Crystal, Space group, Method, Formation enthalpy [eV/atom]
Tl2HgSiSe4, "I-42m, #121", PBEsol, -0.37